SrHf(BO3)2 (R-3) / DFT (r2SCAN) / mass per unit volume 5.25 g/cm3 / cohesive energy 6.96 eV atom⁻¹
Li2Ba3AgAs3 (P-6m2) / r²SCAN+rVV10 / mass per unit volume 5.16 g/cm3 / cohesive energy 3.57 eV atom⁻¹
Li4PdBi5 (P4/mmm) / r²SCAN+rVV10 / mass per unit volume 8.51 g/cm3 / energy relative to competing phases 50 meV per atom / cohesive energy 2.72 eV atom⁻¹ / electronic density of states at the Fermi level N(E_F) 0.34 per eV per atom
KYOsH6 (F-43m) / DFT (r2SCAN) / mass per unit volume 5.51 g/cm3 / energy relative to competing phases -29 meV per atom